Simulation summary

Sc2Rh4Cu2B (I4/mmm, tetragonal) / DFT-PBEsol / lowest optical-branch frequency at the BZ center (negative for an imaginary mode) 111.2 1/cm
CuVO3 (Cm, monoclinic) / PET-OMAD-S (machine-learned potential) / cell volume per atom 15 Å³ per atom
TaW2Ti (Pm, monoclinic) / DFT-PBEsol / ΔH_f 0.0 eV per atom
TiRuNiAl (F-43m, cubic) / optB88-vdW / bulk elastic modulus 189 GPa
PtNi2Pb (I-4m2) / hybrid DFT (HSE06) / ΔH_f 0.0 eV per atom
CrIr3 (Pm-3m, cubic), +0.75% biaxial strain in the (110) plane / DFT (r2SCAN) / density of electronic states g(E) within roughly 0.2 eV on either side of the Fermi level 0.673 states/eV per atom / avg. Fermi velocity v_F 5.894 10⁵ m/s / spin polarization P close to the Fermi level 40.97 % / maximum atom-resolved spin moment 2.452 μB / strain energy per atom 3.420 meV/atom / average of the two in-plane principal stresses (tension taken as positive) 5.198 GPa
PbCd3Zn2Se6 (Cm, monoclinic) / HISS (remark: doubtful) / hole eff. mass (directional harmonic avg.) 1.098 m_0
SrTaIr (P4/nmm, tetragonal) / DFT-PBEsol / bulk elastic modulus 64 GPa